| compound | symmetry | method | reflectance (450 nm) [%] | reflectance (550 nm) [%] | reflectance (633 nm) [%] | reflectance (650 nm) [%] |
|---|---|---|---|---|---|---|
| tin selenide Sn$_3$Se$_4$ | C2/m | r2SCAN+rVV10 | 42 | 40 | 33 | 33 |
| intermetallic Zr$_2$Co$_3$Cu | P6$_3$/mmc | r²SCAN | 59 | 62 | 64 | 65 |
| intermetallic ZrNb$_2$ | P6$_3$/mmc | r²SCAN | 63 | 63 | 62 | 63 |
| LaNi2ZnAl4 | Immm | r²SCAN | 53 | 51 | 50 | 51 |
| zirconium selenide Zr$_2$Se$_3$ | C2/c | r²SCAN | 26 | 22 | 23 | 26 |
| intermetallic Ca$_3$Ir$_2$Zn$_9$ | Immm | r²SCAN | 54 | 61 | 66 | 66 |
| Nb4CAs2 | Pbam | r²SCAN | 50 | 54 | 54 | 54 |
| intermetallic Ba$_6$PdPt$_2$ | P$\bar{3}$1m | r2SCAN+rVV10 | 24 | 40 | 44 | 45 |
| intermetallic Nb$_5$Ru$_6$Pd | Immm | r²SCAN | 61 | 60 | 60 | 60 |
| hafnium aluminum nitride Hf$_2$AlN | R$\bar{3}$m | r²SCAN | 53 | 53 | 52 | 52 |
| Y4Ru2Pd | R-3m | r²SCAN | 49 | 54 | 60 | 61 |
| europium sulfide Eu$_3$S$_4$ | I$\bar{4}$3d | r²SCAN | 21 | 14 | 11 | 10 |
| ordered Mg$_{0.5}$Zn$_{0.5}$ | Cmcm | r²SCAN | 83 | 79 | 78 | 78 |
| intermetallic CsGa$_7$ | R$\bar{3}$m | r²SCAN | 63 | 61 | 59 | 59 |
| palladium copper sulfide Pd$_8$Cu$_2$S | Immm | r²SCAN | 55 | 56 | 59 | 60 |
| IrB | P4/nmm | r²SCAN | 57 | 58 | 62 | 62 |
| FrAuSn2 | Cmcm | r²SCAN | 46 | 45 | 46 | 45 |
| Ca$_2$Mo$_2$Si$_2$C | C2/m | r²SCAN | 50 | 48 | 47 | 47 |
| ScRuPtIn | F-43m | r²SCAN | 46 | 43 | 47 | 48 |
| La3Cu4Ge4 | Immm | r²SCAN | 43 | 44 | 44 | 44 |
| SnSe3 | P21/m | r2SCAN+rVV10 | 49 | 48 | 46 | 46 |
| MnCoNiGe | F-43m | r²SCAN | 38 | 49 | 47 | 45 |
| Sc$_2$SbSe | R$\bar{3}$m | r²SCAN | 37 | 33 | 33 | 34 |
| zirconium copper silicide Zr$_3$Cu$_2$Si$_4$ | C2/m | r²SCAN | 49 | 50 | 52 | 52 |